{"formula": "KMg4PAs2", "sg": "P4/mmm", "xc": "r2SCAN", "calculated energy band gap [eV]": 1.54}
{"formula": "NaCuZrS3", "sg": "Cmcm", "xc": "r2SCAN", "ΔHf [eV per atom]": -1.43}
{"formula": "CuS2C2O6F6", "sg": "P-1", "case": "-1% uniaxial strain along [010]", "xc": "HSE06+D3(BJ)", "total magnetic moment per atom [μB/atom]": 0.06}
{"formula": "Ti4Bi2NaCsO12", "sg": "Amm2", "case": "-1.5% (001) biaxial strain", "xc": "PBEsol", "remark": "doubtful", "hole effective mass mh* harmonically averaged over directions [m_e]": 1.459}
{"formula": "C10H6Br2N2O4", "sg": "P-1", "xc": "r2SCAN+D4", "ΔHf [eV per atom]": -0.29}
{"formula": "Au3CuIn2", "sg": "P3m1", "xc": "HSE06", "remark": "doubtful: it includes the strain energy of another functional's geometry", "ΔHf [eV per atom]": -0.01}
{"formula": "Cu8Ag", "sg": "P-31m", "case": "ε_[1-100] = +0.5%, uniaxial", "xc": "r2SCAN", "remark": "doubtful: the k-mesh, or the interpolation on it, may be too coarse", "mean density of states in a window of roughly ±0.2 eV centred on EF [states/eV per atom]": 0.251}
{"formula": "Zn3Rh4P", "sg": "I4/mmm", "xc": "r2SCAN", "cell volume per atom [Å3/atom]": 13.0}